VFe₃ in Pm-3m; AM05+SOC (remark: doubtful); DOS near E_F (about ±0.2 eV): 1.334 states/eV per atom; maximum atom-resolved spin moment: 1.834 μB; maximum absolute site-resolved orbital moment m_orb: 0.069 μB
ZrTiMoPd in F-43m; r²SCAN; formation energy per atom: -0.35 eV atom⁻¹
hexagonal gallium(III) nitride; r²SCAN; ρ: 6.114 g cm⁻³; avg. NN distance r_NN: 1.946 Å; cell parameter a: 3.183 Å; unit cell dimension c: 5.184 Å; average distance from Ga to its 4 nearest neighbors: 1.947 Å [observed: density 6.15 g/cm³ (wurtzite), a = 3.189, c = 5.185 Å (hexagonal)]
Zn₂SiTe₄ in I-42m; r²SCAN; maximum phonon frequency at Γ (simulation cell): 353.5 1/cm
CrSn₄ in Im-3m, on the lattice of CrAl4; HISS; theoretical band gap: 0.00 eV
Mg₂Sc₂N₂SO in I4/mmm; r2SCAN+D3(BJ)-ATM; formation energy per atom: -2.03 eV atom⁻¹
SrInClBr₂ in P2₁/m, +1.2% biaxial strain in the (001) plane; r²SCAN; cell parameter a: 7.814 Å; b lattice parameter: 4.770 Å; unit cell dimension c: 9.372 Å; ρ: 3.784 g cm⁻³; avg. NN distance r_NN: 3.046 Å; minimum first-shell coordination distance d_min of Sr: 2.951 Å
Au₃AgCu₂ in P4/mmm; DFT-LDA; formation energy per atom: -0.06 eV atom⁻¹
Ba2AgSi in R3m; optB86b-vdW; volume: 39.0 A^3/atom
MgAg2GeSSe3 in Cm; MACE-MPA-0 (machine-learned potential); volume: 25.9 A^3/atom
Hf₃TiC₄ in Cmmm; GGA-PBEsol; DOS near E_F (about ±0.2 eV): 0.147 states/eV per atom; Voigt–Reuss–Hill shear modulus: 187.9 GPa; Young's modulus (Voigt–Reuss–Hill average): 450.7 GPa; Hill-averaged Poisson ratio: 0.199; longitudinal sound velocity v_l (polycrystalline): 6.676 km/s; transverse elastic wave velocity in the polycrystal: 4.092 km/s
Li₄CaSb₂ in R-3m; GGA-PBEsol; wavenumber of the lowest-lying optical phonon at the Brillouin zone centre (negative if imaginary): 68.16 1/cm; relative permittivity ε_r (electronic contribution, averaged over directions): 9.909; n_∞ (orientational average): 3.148